Simulation summary

MACE-MPA-0 (machine-learned potential) gives Ba₂OHI in #12 a lowest optical phonon at the zone centre (negative if imaginary) of 37.35 cm⁻¹.
DFT-PBEsol predicts that the (10-10) surface of Na6OTe2 in P-3m1 (11.8 Å film) has an ionization potential of 4.48 eV.
MS-B86bl predicts that Co₅Pd₂Ni in #160 (remark: doubtful: it includes the strain energy of another functional's geometry) has an energy of formation of 0.06 eV per atom.
DFT (LDA) predicts that As substituting for Sn in L12 Ni3Sn in Pm-3m (1 in 8) (remark: doubtful: it includes the strain energy of another functional's geometry) has a substitution energy of -0.02 eV.
HISS predicts that the (100) surface plane of Y₃InS in #63 (7.8 Å slab) (remark: doubtful: it includes the strain energy of another functional's geometry) has a surface energy of 1.18 J/m².
DFT-PBEsol predicts that the (100) surface plane of BaY₂NiO₅ in #71 (5.6 Å slab) (remark: not the ground state) has a surface energy of 1.42 J/m².
HSEsol+SOC gives the (010) surface plane of SrRhZn in #62 (9.0 Å slab) a calculated band gap of 0.00 eV.
DFT-r2SCAN predicts that Zn substituting for Cu in ScCu4Sn in F-43m (1 in 16) has a lattice constant a of 7.077 Å, a mean distance from the doped site to its 6 nearest neighbours of 2.493 Å and a change in volume per atom of 1.129 %.
DFT-r2SCAN predicts that the (001) surface of Sc3GeS2 in Immm (22.3 Å film) has a work function of 2.62 eV.
DFT-HSE06 predicts that ordered Mg₀.₃₇₅Cd₀.₂₅Zn₀.₃₇₅O in #8 has a calculated widest gap near the Fermi level of 2.139 eV and a calculated gap between filled and empty levels of 2.139 eV.
DFT-HSE06 gives AuAg4Sn in Amm2 a calculated band gap of 0.00 eV.
DFT-HSE06 predicts that the neutral Cs vacancy (6-fold site) in Cs₃CoH₆ in #225 (30-atom cell, μ_i = μ_i(pure element)) (remark: doubtful: it includes the strain energy of another functional's geometry) has a defect formation energy of 1.31 eV.
optB88-vdW gives InHS in #2 a calculated widest gap near the Fermi level of 1.571 eV and a calculated gap between filled and empty levels of 1.571 eV.
DFT-r2SCAN predicts that the (001) surface plane of FrGaS₂ in #15 (10.9 Å slab) has a surface energy of 0.43 J/m².
r²SCAN+D3(BJ) predicts that a neutral Li interstitial in CsVS2O8 in P-3 (36-atom cell, from the pure elements) (remark: doubtful: it includes the strain energy of another functional's geometry) has a defect formation energy of -2.07 eV.
DFT-PBEsol predicts that Fe₆Co in #139 has a density of states within about 0.4 eV of the Fermi level of 0.851 states/eV per atom, a spin polarisation near the Fermi level of 17.20 % and a largest spin moment on one atom of 2.587 μB.
DFT (LDA) predicts that Se substituting for Si in Ca3SiO in Imma (1 in 6) has a calculated gap between filled and empty levels of 0.000 eV.
DFT (LDA) gives a neutral Mn-on-Te antisite in MnCu₂TeO₆ in #146 (40-atom cell, μ_i = μ_i(pure element)) (remark: doubtful: it includes the strain energy of another functional's geometry) a defect formation energy of -1.23 eV.
BLYP predicts that β-PtO₂ in #58 has a calculated smallest direct gap of 0.838 eV.
PET-OMAD-S (machine-learned potential) gives Ca₆HfS₈ in #225 a bulk modulus of 55 GPa.
DFT-r2SCAN gives the (111) surface of RuIr3 in Pm-3m (11.0 Å film) a density of states within about 0.2 eV of the Fermi level of 1.222 states/eV per atom.
DFT-r2SCAN predicts that Sr₈PtBi₅ in #82 has a lattice constant a of 10.01 Å and a lattice constant c of 10.11 Å.
r²SCAN+SOC gives the (100) surface plane of W₂B₃ in #44 (4.5 Å slab) (remark: doubtful: it includes the strain energy of another functional's geometry) a surface energy of 3.61 J/m².
DFT-HSE06 predicts that a neutral P vacancy (site 1 of 4) in In2GaBP4 in Pm (32-atom cell) has a calculated widest gap near the Fermi level of 0.547 eV and a calculated gap between filled and empty levels of 0.000 eV.
DFT-PBEsol predicts that a substitutional Y impurity at the La site in Mg₂LaAg in #216 (1/8 substitution) has a substitution energy of 0.06 eV.
DFT-PBEsol gives the (010) surface plane of Bi₂InS₄Cl in #12 (3.9 Å slab) an ionization potential of 6.54 eV.
DFT-HSE06 predicts that the (10-10) surface of Hf2AsP in R-3m (6.4 Å film) has a work function of 4.29 eV.
HSE06+D3(BJ) gives a two-dimensional crystal of Sb₂SSeI₂ in #6 (1L) (remark: doubtful: it includes the strain energy of another functional's geometry) an energy of formation of -0.35 eV per atom.
DFT-PBEsol gives the neutral Y vacancy (next to 2 As, 1 Sb and 3 Se) in Y₄SbAsSe₂ in #10 (32-atom cell, μ_i = μ_i(pure element)) a defect formation energy of 2.68 eV.
r²SCAN+D3(BJ) gives a substitutional Pb impurity at the Nb site (site 3 of 3) in NbSe₂ in #187 (1/12 substitution) (remark: doubtful: it includes the strain energy of another functional's geometry) a substitution energy of 3.82 eV.
HISS predicts that the (100) surface plane of InSn₃ in #139 (4.7 Å slab) has a calculated band gap of 0.00 eV.
DFT-PBEsol predicts that ordered Zn₀.₅Cd₀.₅O₂ in #14 has a mean distance from Zn to its 6 nearest neighbours of 2.129 Å and a mean distance from Cd to its 6 nearest neighbours of 2.282 Å.